First-principles data

A Zn atom (bonded to 4 O; 2.63 Å from the defect) at an O vacancy with one H 3.5 Å away (charge -1; as H on metal; the missing O was bonded to 1 In and 3 Zn; the metals nearest to the vacant site are In at 1.6 Å, Zn at 1.9 Å, Zn at 2.6 Å, Zn at 2.6 Å and Zn at 3.0 Å) in amorphous In-Zn-O with In:Zn = 1:5 was studied in DFT (r2SCAN) (remark: not checked against measurements; a learned potential made the glass; metals trap two of the electrons, and in HSE06 such forms are almost never as stable as charge +1; includes a lasting rearrangement of the glass; without the cell's charged background, about 0.2 eV higher per unit of positive charge; with the core hole its sign may differ), where its Zn 1s binding energy shift in the initial-state approximation, relative to the Zn mean in the pristine film equals 0.34 eV and its initial-state chemical shift of the Zn 1s XPS binding energy from the same atom's defect-free value equals 0.40 eV. A Zn atom (bonded to 4 O; 2.95 Å from the defect) at interstitial H (charge -1; as H on metal; nearest metals Zn at 1.6 Å, Zn at 1.7 Å, Zn at 2.5 Å, Zn at 3.0 Å and Ga at 3.0 Å) in amorphous Ga-Zn-O with Ga:Zn = 1:5 was studied in DFT (r2SCAN) (remark: not checked against measurements; a learned potential made the glass; usually not the lowest form at this charge; includes a lasting rearrangement of the glass; without the cell's charged background, about 0.2 eV higher per unit of positive charge; with the core hole its sign may differ), where its Zn 1s binding energy shift in the initial-state approximation, relative to the Zn mean in the pristine film equals -0.09 eV and its initial-state chemical shift of the Zn 1s XPS binding energy from the same atom's defect-free value equals -0.01 eV. Within DFT (r2SCAN), a Zn atom (bonded to 4 O; 3.67 Å from the defect) at an O vacancy holding two H (charge 0; as two H on metals; the missing O was bonded to 4 Zn; nearest metals Zn at 1.8 Å, Zn at 2.1 Å, Zn at 2.4 Å, Zn at 2.8 Å and Ga at 3.4 Å) in non-crystalline In–Ga–Zn oxide with [In]:[Ga]:[Zn] = 1:3:6 (remark: not checked against measurements; a learned potential made the glass; with the core hole its sign may differ) is found to have a Zn 1s binding energy shift in the initial-state approximation, relative to the Zn mean in the pristine film of 0.21 eV and an initial-state chemical shift of the Zn 1s XPS binding energy from the same atom's defect-free value of 0.14 eV.